Computed values

compound & symmetry & experiment & method & calculated bandgap [eV] \\
\hline
ordered AlAs0.5Sb0.5 & P-4m2, tetragonal & - & PBEsol0 & 2.00 \\
zinc blende NiO & F-43m, cubic & NiO (NaCl type, Fm-3m): band gap 4.0 eV (approximate experimental value) & PBEsol & 0.00 \\